Mo₃N₂ (R3̄c) was studied in r2SCAN+D3(BJ), where its formation energy equals -0.38 eV/atom.
Ni₆Au₃Zn₂Cu (C2/m) was studied in mBEEF (remark: doubtful: it includes the strain energy of another functional's geometry), where its formation energy equals -0.08 eV/atom.
Within PET-MAD-S 1.6 (machine-learned potential), ordered Ga₀.₂₅Al₀.₇₅P₀.₇₅Sb₀.₂₅ (Pmm2) is found to have a formation energy of -0.51 eV/atom.
Within WC, CdBi₂Te₂Se₂ (C2) (remark: doubtful: it includes the strain energy of another functional's geometry) is found to have a formation energy of -0.18 eV/atom.